First-principles data

post-perovskite iron sesquioxide [#63], -1.2% biaxial strain in the (010) plane / rigid-ion Morse (force field) / strain energy per atom 3.857 meV per atom / average in-plane stress (tensile positive) -5.845 GPa
Sn$_{2}$Si$_{5}$C [#82], +3.6% biaxial strain in the (001) plane, other dimensions held / GGA-PBEsol / strain energy per atom 30.52 meV per atom / average in-plane stress (tensile positive) 6.420 GPa
AlGa$_{4}$Fe [#140], +3% uniaxial strain along [110], other dimensions held / MACE-MPA-0 (machine-learned potential) / strain energy per atom 4.997 meV per atom / uniaxial stress (+ tensile, − compressive) 3.333 GPa
Zn$_{4}$Au$_{5}$Hf [#123], -2% biaxial strain in the (001) plane / r²SCAN (remark: doubtful) / strain energy per atom 4.208 meV per atom
CoCr$_{8}$ [#139], +1.5% biaxial strain in the (001) plane / MEAM (force field) / strain energy per atom 5.295 meV per atom / average in-plane stress (tensile positive) 4.692 GPa
stannite SnHgCu$_{2}$S$_{4}$, -1% biaxial strain in the (001) plane / GGA-PBEsol / strain energy per atom 1.014 meV per atom / average in-plane stress (tensile positive) -0.744 GPa
AlGa$_{2}$B$_{2}$As$_{5}$ [#8], +1% biaxial strain in the (010) plane, other dimensions held / GGA-PBEsol / strain energy per atom 2.567 meV per atom / average in-plane stress (tensile positive) 2.271 GPa
alpha-boron, +2.4% biaxial strain in the (11-20) plane, other dimensions held / PET-OMAD-S (machine-learned potential) / strain energy per atom 13.25 meV per atom / average in-plane stress (tensile positive) 11.68 GPa
calcium ferrite-type CaAl$_{2}$O$_{4}$, +1.5% biaxial strain in the (001) plane / PET-OMat-S (machine-learned potential) / strain energy per atom 4.788 meV per atom / average in-plane stress (tensile positive) 5.110 GPa
SnLi$_{2}$GeS$_{4}$ [#8], -0.5% biaxial strain in the (100) plane / LAK / strain energy per atom 0.310 meV per atom / average in-plane stress (tensile positive) -0.422 GPa
Ga$_{2}$B$_{2}$As$_{3}$Sb [#156], +2% biaxial strain in the (10-10) plane, other dimensions held / PET-MAD-S 1.6 (machine-learned potential) / strain energy per atom 10.07 meV per atom / average in-plane stress (tensile positive) 3.944 GPa
Pb$_{3}$Sn$_{2}$Si$_{3}$ [#38], -1.5% biaxial strain in the (001) plane / r²SCAN / strain energy per atom 3.271 meV per atom / average in-plane stress (tensile positive) -1.131 GPa
Cr$_{2}$SrKRbO$_{8}$ [#160], +4.5% biaxial strain in the (0001) plane / r2SCAN+rVV10 / strain energy per atom 14.78 meV per atom / average in-plane stress (tensile positive) 3.254 GPa
Fe2PdNi5 [Pbam], +0.5% biaxial strain in the (001) plane / EAM (force field) / strain energy per atom 0.228 meV per atom / average in-plane stress (tensile positive) 0.606 GPa
In2SbAs [P-4m2], -1% uniaxial strain along [110] / r²SCAN / strain energy per atom 0.334 meV per atom / uniaxial stress (+ tensile, − compressive) -0.376 GPa
Sn$_{7}$In$_{2}$ [#162], +0.5% biaxial strain in the (0001) plane / r²SCAN (remark: doubtful) / strain energy per atom 0.636 meV per atom
PbGeTe$_{6}$ [#123], +2.4% biaxial strain in the (110) plane, other dimensions held / MACE-MPA-0 (machine-learned potential) / strain energy per atom 10.15 meV per atom / average in-plane stress (tensile positive) 2.016 GPa
anticotunnite lithia, -1.5% uniaxial strain along [001] / PET-MAD-S 1.6+D3(BJ) (machine-learned potential) / strain energy per atom 0.826 meV per atom / uniaxial stress (+ tensile, − compressive) -2.485 GPa
NiPt$_{2}$Pd$_{3}$Fe$_{2}$ [#38], -4.5% uniaxial strain along [010] / r²SCAN (remark: doubtful) / strain energy per atom 27.26 meV per atom
CuLa$_{2}$P$_{2}$O [#12], -0.5% biaxial strain in the (001) plane / r²SCAN / strain energy per atom 0.752 meV per atom / average in-plane stress (tensile positive) -1.077 GPa
BaGe$_{4}$O$_{9}$ (barium tetragermanate) [#150], -1.6% biaxial strain in the (11-20) plane / rigid-ion Morse (force field) (remark: doubtful: the cell isn't fully relaxed) / strain energy per atom 3.195 meV per atom / average in-plane stress (tensile positive) -2.297 GPa
Pd$_{3}$Fe$_{5}$Cr$_{2}$ [#10], +3.38% shear strain between [001] and [010] / CHGNet 0.3.0 (machine-learned potential) / strain energy per atom 0.907 meV per atom / σ$_{shear}$ 0.666 GPa
ZnSnP14 [Pnma], +1.5% uniaxial strain along [010] / r²SCAN / strain energy per atom 2.461 meV per atom / uniaxial stress (+ tensile, − compressive) 2.483 GPa
MnAgCuAl [F-43m], +2% biaxial strain in the (001) plane / MACE-MPA-0 (machine-learned potential) / strain energy per atom 2.008 meV per atom / average in-plane stress (tensile positive) 1.216 GPa
Co$_{2}$RuTa [#139], +0.8% biaxial strain in the (001) plane / PET-OMat-S (machine-learned potential) / strain energy per atom 2.009 meV per atom / average in-plane stress (tensile positive) 3.038 GPa
zircon-type yttrium orthovanadate, +2% biaxial strain in the (100) plane, other dimensions held / r²SCAN (remark: doubtful: two programs disagree under PBEsol) / strain energy per atom 10.97 meV per atom
LiH$_{2}$I [#11], +0.75% biaxial strain in the (001) plane / PET-MAD-S 1.6+D3(BJ) (machine-learned potential) / strain energy per atom 0.264 meV per atom / average in-plane stress (tensile positive) 0.289 GPa
AlSc$_{4}$AgSe$_{8}$ [#111], +2.4% uniaxial strain along [100] / GGA-PBEsol / strain energy per atom 0.694 meV per atom / uniaxial stress (+ tensile, − compressive) 0.369 GPa
Pb$_{3}$Cd$_{3}$LaCe [#115], -2.4% biaxial strain in the (100) plane / SevenNet-0 (machine-learned potential) / strain energy per atom 5.544 meV per atom / average in-plane stress (tensile positive) -1.373 GPa
HfBaAsPO$_{8}$ [#8], +1.6% biaxial strain in the (100) plane / r²SCAN / strain energy per atom 3.458 meV per atom / average in-plane stress (tensile positive) 2.491 GPa
Bi$_{2}$O$_{2}$S (bismuth oxysulfide) [#58], +0.5% biaxial strain in the (100) plane / r²SCAN / strain energy per atom 0.310 meV per atom / average in-plane stress (tensile positive) 0.736 GPa
Ni$_{3}$Pt$_{2}$CoSi$_{6}$ [#99], +1% uniaxial strain along [110] / MACE-MPA-0 (machine-learned potential) / strain energy per atom 0.882 meV per atom / uniaxial stress (+ tensile, − compressive) 2.224 GPa